With SevenNet-l3i5 (machine-learned potential), we obtain for Sc2FeCuCo4C2 in I4/mmm an E_form of -0.3 eV/atom.
With LDA, we obtain for Hf2TiTe6 in C2/m (remark: doubtful: it includes the strain energy of another functional's geometry) an E_form of -0.7 eV/atom.